compound, space group, system, functional, remark, result, observed
beta-germanium(IV) nitride, P6₃/m, -, DFT-r2SCAN, doubtful: it includes the strain energy of another functional's geometry, energy of formation -0.16 eV/atom, Ge3N4 (phase not stated): formation enthalpy = -67 kJ/mol (298 K)
Na₂BiSbO₄, C2, C2 order with 67% unlike pairs, DFT-PBE, -, energy of formation -1.41 eV/atom, -
ZnSiSb₂, P4/mmm, -, DFT-PBEsol, -, energy of formation 0.34 eV/atom, -
MoPt₅, Cm, -, PET-OMat-S (machine-learned potential), -, volume 15.6 Å³/atom, -